Computed values

compound  space group  case  measured  functional  result
CdSnO2  P2_1/m  pressurized to 4 GPa  -  PET-MAD-S 1.6+D3(BJ) (machine-learned potential)  mean atomic volume 16 Å³/atom
TiSSe  -  2D sheet  -  PET-OMat-S (machine-learned potential)  E_f -1.2 eV/atom
Ba2InNbO6  Fm-3m  -  -  PET-MAD-S 1.6 (machine-learned potential)  mean atomic volume 14 Å³/atom
Mg2SiO4  P-3m1  [0001] axis strained uniaxially by +1%  unstrained Mg2SiO4 (forsterite, Pnma): band gap = 7.8 eV  DFT-LDA  computed smallest valence-to-conduction band gap at the same k-point 4.824 eV